- Hf2PdSb3 (P-4m2): r²SCAN energy of formation -0.5 eV per atom